Q: What does r2SCAN, static, by perturbation theory give for antimony trioxide (Sb2O3) (Cmc21)?
A: The powder-averaged static SHG coefficient is 3.02 pm/V and the largest static nonlinear optical coefficient d for parallel polarisations is 5.32 pm/V.

Q: What does r2SCAN, static, by perturbation theory give for K2NbVO6 (Amm2)?
A: The powder-averaged static SHG coefficient is 15.27 pm/V and the largest static nonlinear optical coefficient d for parallel polarisations is 23.56 pm/V.

Q: What does r2SCAN, static, by perturbation theory give for RbNbO2Br2 (Amm2)?
A: The powder-averaged static SHG coefficient is 10.55 pm/V and the largest static nonlinear optical coefficient d for parallel polarisations is 15.39 pm/V.